With r2SCAN+U, we obtain for Ca2GeMnO6 in P2_1/c, #14 a root-mean-square displacement of calcium atoms along a at 298 K of 0.074 Å, an rms vibrational amplitude of Ca in the b direction at 298 K of 0.077 Å, a Ca c-axis RMS displacement at 298 K of 0.075 Å, a root-mean-square displacement of manganese atoms along a at 298 K of 0.051 Å, an rms vibrational amplitude of Mn in the b direction at 298 K of 0.051 Å and a Mn c-axis RMS displacement at 298 K of 0.051 Å. With r²SCAN, we obtain for Zn2SiO4-III in Pnma a root-mean-square displacement of zinc atoms along a at 298 K of 0.091 Å, an rms vibrational amplitude of Zn in the b direction at 298 K of 0.081 Å, a Zn c-axis RMS displacement at 298 K of 0.086 Å, a root-mean-square displacement of silicon atoms along a at 298 K of 0.072 Å, an rms vibrational amplitude of Si in the b direction at 298 K of 0.074 Å and a Si c-axis RMS displacement at 298 K of 0.071 Å. With r²SCAN, we obtain for zinc selenite (ZnSeO3) in Pnma, #62 a root-mean-square displacement of zinc atoms along a at 298 K of 0.091 Å, an rms vibrational amplitude of Zn in the b direction at 298 K of 0.092 Å, a Zn c-axis RMS displacement at 298 K of 0.101 Å, a root-mean-square displacement of selenium atoms along a at 298 K of 0.070 Å, an rms vibrational amplitude of Se in the b direction at 298 K of 0.078 Å and a Se c-axis RMS displacement at 298 K of 0.070 Å. With r²SCAN, we obtain for GaO6RhSr3 in R-3c, #167 a Sr c-axis RMS displacement at 298 K of 0.080 Å, a u_rms,⊥c(Sr, 298 K) of 0.072 Å, a Ga c-axis RMS displacement at 298 K of 0.063 Å, a u_rms,⊥c(Ga, 298 K) of 0.071 Å, a Rh c-axis RMS displacement at 298 K of 0.052 Å and a u_rms,⊥c(Rh, 298 K) of 0.057 Å. With r2SCAN+U, we obtain for BaNiO5Sm2 in Immm, #71 a root-mean-square displacement of nickel atoms along a at 298 K of 0.052 Å, an rms vibrational amplitude of Ni in the b direction at 298 K of 0.092 Å, a Ni c-axis RMS displacement at 298 K of 0.079 Å, a root-mean-square displacement of oxygen atoms along a at 298 K of 0.086 Å, an rms vibrational amplitude of O in the b direction at 298 K of 0.101 Å and an O c-axis RMS displacement at 298 K of 0.084 Å. Calculations on thallous oxalate (Tl2C2O4) in P2_1/c, #14 with r2SCAN+rVV10 yield a root-mean-square displacement of oxygen atoms along a at 298 K of 0.157 Å, an rms vibrational amplitude of O in the b direction at 298 K of 0.154 Å and an O c-axis RMS displacement at 298 K of 0.166 Å. Calculations on BaF7NaZr in Pnma, #62 with r²SCAN yield a root-mean-square displacement of sodium atoms along a at 298 K of 0.122 Å, an rms vibrational amplitude of Na in the b direction at 298 K of 0.122 Å, a Na c-axis RMS displacement at 298 K of 0.126 Å, a root-mean-square displacement of barium atoms along a at 298 K of 0.091 Å, an rms vibrational amplitude of Ba in the b direction at 298 K of 0.091 Å and a Ba c-axis RMS displacement at 298 K of 0.104 Å. With r2SCAN+rVV10, we obtain for CdCu2Se3SnTe in Cm, #8 a root-mean-square displacement of copper atoms along a at 298 K of 0.142 Å, an rms vibrational amplitude of Cu in the b direction at 298 K of 0.142 Å, a Cu c-axis RMS displacement at 298 K of 0.148 Å, a root-mean-square displacement of cadmium atoms along a at 298 K of 0.134 Å, an rms vibrational amplitude of Cd in the b direction at 298 K of 0.138 Å and a Cd c-axis RMS displacement at 298 K of 0.137 Å.